Simulation summary

PBEsol+DMFT at 600 K predicts that ErCrTeO6 (#163) (remark: 4f levels left out) has a magnetic ions' share of the states at the poorer edge of that gap of 67 %. r2SCAN meta-GGA predicts that Ba3Bi2O6 (#139) has a volume of 19.3 Å³ per atom. r2SCAN meta-GGA predicts that LaScGe (Pnma) has a net moment of 0.61 μB per atom. r2SCAN meta-GGA predicts that Ba5Ca (#194) has a volume of 63.6 Å³ per atom. HSE06 hybrid DFT gives Mg2SiO4 (#36) a calculated least direct gap of 6.75 eV. Measurements on Mg2SiO4 (forsterite, Pnma) find a band gap of 8.4 eV (single crystal). r2SCAN+U predicts that K2CoPdF6 (#123) has a density of 4.09 g/cm³ and an energy above competing phases of 12 meV/atom. r2SCAN+D4 gives Bi2AlTe2BrCl4 (#15) a step in the vacuum level across a free layer of 0.00 eV. rev-vdW-DF2 gives As2SeS2 (#15) a density of 3.98 g/cm³ and an energy above competing phases of 77 meV/atom. r2SCAN meta-GGA predicts that Y2Co3Al (#155) has a calculated band gap of 0.00 eV. r2SCAN meta-GGA gives rosiaite-type NiSb2O6 (P-31m) a net moment of 0.00 μB per atom. r2SCAN+U predicts that LaFe4Al3O12 (#1) has an energy of formation of -2.54 eV per atom. r2SCAN meta-GGA gives KCu4MgV3O13 (#11) (remark: the crystal is unstable) an energy to give off O2 of 2.93 eV per molecule. GGA-PBE predicts that ScCoC2H (Amm2) has an energy of formation of -0.27 eV per atom. DD-RSH-CAM with spin-orbit coupling predicts that Tl2SiCl6 (Fm-3m) has a calculated band gap of 4.86 eV. r2SCAN meta-GGA gives ZrB3 (#166) a density of 4.63 g/cm³, an energy above competing phases of 399 meV/atom, a cohesive energy of 6.46 eV/atom and a states at Fermi level of 0.37 per eV per atom. GGA-PBE predicts that CrMnFe2 (#164) (nonmagnetic calculation) has an energy of formation of 0.13 eV per atom. HSE06 hybrid DFT predicts that KSi2BO6 (#1) has a calculated least direct gap of 6.49 eV. r2SCAN meta-GGA gives Mn2Ni4GaGe (#123) an energy of formation of -0.35 eV per atom. evGW0 from r2SCAN predicts that LiF·2H2O (#84) has a least direct gap by evGW0 of 11.05 eV. a learned potential, which relaxed it where DFT didn't gives La2Cu2O5 (Pmc21) a volume, as a learned potential alone relaxes it of 12.99 Å³ per atom, a formation energy, as a learned potential alone relaxes it of -2.386 eV per atom and an energy above rivals, as a learned potential alone relaxes it of 60 meV per atom. r2SCAN meta-GGA predicts that Li3MnScO5 (#12) has a volume of 9.0 Å³ per atom. r2SCAN meta-GGA predicts that RbOH·H2O (#36) has a shear modulus of 11 GPa and a Young's modulus of 29 GPa. r2SCAN meta-GGA predicts that TlBiF6 (#148) has a density of 6.61 g/cm³ and a cohesive energy of 3.30 eV/atom. r2SCAN+rVV10 predicts that VCl3 (#59) has a density of 2.79 g/cm³ and a cohesive energy of 3.87 eV/atom. Measurements on VCl3 (R-3) find a density of 2.82 g/cm³ (293 K, pyknometry) and a cohesive energy of 3.76 eV per atom (heats of formation).